DFT results

crystal & case & theory & remark & result \\
\hline
Cl interstitial at the interface between Si0.5Ge0.5 and the Ge(001) substrate & 1.55·10¹⁴ at./cm² & HSE & the alloy is an ordered stand-in & segregation energy (from the interior of Ge) -0.21 eV; segregation energy (from the interior of Si0.5Ge0.5) 0.01 eV; partition energy (inside Si0.5Ge0.5 less inside Ge) -0.21 eV \\
CuAu(101)/C40-type TaSi2(11−21) interface & - & r2SCAN+rVV10 & - & work of separation 2.78 J/m²; work of adhesion (at most twice the metal's surface energy) 2.78 J/m²; contact angle 12 degrees; spacing 1.86 Å \\
Ni3Si in contact with Si(001), with segregated Be & - & r2SCAN with HSE06 band edges & this method failed its lab check & electron barrier 0.61 eV; hole barrier 0.51 eV \\
La in contact with BP(110) & - & r²SCAN & - & interface energy -2.22 J/m² \\
fcc Au(111)/trigonal CaI2(0001) & - & r2SCAN+rVV10 with HSE06 band edges & this method failed a lab check: a barrier's change between two metals on one substrate & electron barrier 1.87 eV; hole barrier 2.41 eV \\
Sr in contact with BP(110) & - & r2SCAN with HSE06 band edges & this method failed a lab check: a barrier's change between two contacts on one III–V crystal; this method failed a lab check: a barrier's change between two nitrides or other such compounds on Si or Ge & electron barrier 1.20 eV; hole barrier 0.74 eV \\
amorphous SiO2/largely crystalline HfO2 stack with an Ga–Sc oxide layer, 75% Ga and 25% Sc & - & r²SCAN & a learned potential made the glass & threshold shift 0.043 V; added thickness 2.085 Å; energy per cation from its crystalline oxide 0.265 eV \\
Pd(001)/fluorite-type SrF2(111) interface & - & r2SCAN+rVV10 & - & spacing 2.33 Å \\